Calculated properties

ordered Mo0.5W1.5Pt3Au3 [I4mm] was studied in GGA-PBE (remark: doubtful: the cell and its end members may not have kept one structure), where its energy of mixing ΔE_mix (reference states: Mo2Pt3Au3 and W2Pt3Au3, both in space group P4mm) equals 3.620 meV per atom.
ordered Ta0.5Nb0.5Co2 [F-43m] was studied in GGA-PBEsol, where its near-Fermi-level density of states (DOS, window half-width ≈ 0.4 eV) equals 1.465 states/eV per atom and its highest spin moment of any atom equals 0.222 Bohr magnetons.
The (001) facet of bcc elemental tantalum (thickness t = 13.1 Å) was studied in GGA-PBE, where its near-Fermi-level density of states (DOS, window half-width ≈ 0.2 eV) equals 0.959 states/eV per atom.
NiCoHfSi2 [C2/m] was studied in GGA-PBEsol, where its near-Fermi-level density of states (DOS, window half-width ≈ 0.4 eV) equals 0.622 states/eV per atom.
When the (001) surface of Cu (Fm-3m) is measured, the work function is 4.59 eV (fcc, single crystal, (001) face). Within PBE+D3(BJ), the (001) surface of Cu [Fm-3m] (14.5 Å film) is found to have a workfunction of 4.6 eV.
PtAuSn8 [C222] was studied in GGA-PBEsol (remark: without LO-TO splitting), where its highest Γ-point phonon frequency equals 151 cm-1.
A neutral As vacancy (next to 2 Al and 2 Ga) in Ga3AlAs4 [Amm2] (32-atom cell) was studied in DFT-LDA (remark: doubtful), where its net μ_spin per cell equals 0.000 Bohr magnetons and its highest spin moment of any atom equals 0.000 Bohr magnetons.
Within GGA-PBE, a neutral vacancy on the Zn sublattice (VZn) in ordered Mg0.5Zn0.5O [P4/mmm] (32-atom supercell at +3% (001) epitaxial strain) (remark: doubtful: the moment doesn't fit the electron count, so bands are partly filled on this k-mesh) is found to have a net μ_spin per cell of 0.520 Bohr magnetons and a highest spin moment of any atom of 0.053 Bohr magnetons.